Simulation summary

[r²SCAN molecular dynamics] low-cristobalite SiO2(101) functionalized with 2.4 Me3SiO and 2.4 OH per square nanometre, one impact of a neutral 50 eV Ar atom, incident along the normal, on a line that passes 1.79 Å from H 0.4 Å above the top and 1.19 Å from H 0.1 Å below the top, slab at 0 K (remark: the slab is thin for this impact; one trajectory, not a mean): kinetic energy of the remaining atoms at the end of the simulation (435 fs) = 6.35 eV, final potential energy gain after 435 fs = 15.87 eV, total energy absorbed by the damping that represents the bulk at the final time of 435 fs = 28.43 eV
[r²SCAN molecular dynamics] Si(100)-(2×1), with one Br on each dimer atom, one impact of a neutral 5 eV Cl atom, incident along the normal, on a line that passes 0.93 Å from Br 2.1 Å above the top and 0.70 Å from Si at the top, slab at 0 K (remark: one trajectory, not a mean): kinetic energy of the remaining atoms at the end of the simulation (483 fs) = 1.37 eV, final potential energy gain after 483 fs = 1.58 eV, total energy absorbed by the damping that represents the bulk at the final time of 483 fs = 0.71 eV